At the optB86b-vdW level, the S_Se defect in YSeO3F (P21/c, no. 14) (1 in 4) (remark: doubtful: it includes the strain energy of another functional's geometry) shows a ΔE_sub of -1.16 eV.
At the MACE-MPA-0 (machine-learned potential) level, the Fe_Rh defect in BaRh3B2 (P6/mmm, no. 191) (1 in 18) shows a ΔE_sub of 1.22 eV.
According to rev-vdW-DF2, the Ni_Cr defect (site 2 of 3) in Cr5B6 (Cmmm, no. 65) (1 in 20) (remark: doubtful: it includes the strain energy of another functional's geometry) has a ΔE_sub of 0.89 eV.
According to r2SCAN+SOC, Zr substituting for Al in purple plague (AuAl2) (Fm-3m) (1 in 32) (remark: doubtful) has a ΔE_sub of 0.45 eV.
At the SevenNet-l3i5 (machine-learned potential) level, the Cu_Cd defect in Cd3Zn4Se7 (R3, no. 146) (1 in 6) shows a ΔE_sub of 1.24 eV.
According to MACE-MPA-0 (machine-learned potential), Pt substituting for Pd (9-fold site) in CaPd4Ga6 (P-6m2) (1 in 12) has a ΔE_sub of -0.45 eV.
According to SCAN, the Au_Ir defect in B2 IrAl (1 in 16) (remark: doubtful: it includes the strain energy of another functional's geometry) has a ΔE_sub of 2.49 eV.
According to DFT-r2SCAN, the Ti_Sn defect in K2NiF4-type Ba2SnO4 (1 in 5) has a ΔE_sub of -4.60 eV.
At the r2SCAN+SOC level, the Ag_Si defect in FeB-type TiSi (Pnma, no. 62) (1 in 16) (remark: doubtful: it includes the strain energy of another functional's geometry) shows a ΔE_sub of 2.56 eV.
According to r2SCAN+D3(BJ), the Na_Ga defect (site 1 of 2) in 3R-GaSe (1 in 14) has a ΔE_sub of 0.41 eV.
According to PET-OMAD-S (machine-learned potential), the Ag_Mg defect in chalcopyrite MgGeAs2 (1 in 10) has a ΔE_sub of 1.45 eV.
According to DFT-HSE06, the In_Ga defect (2-fold site) in ScNiGa4 (P21/m, no. 11) (1 in 16) has a ΔE_sub of 0.58 eV.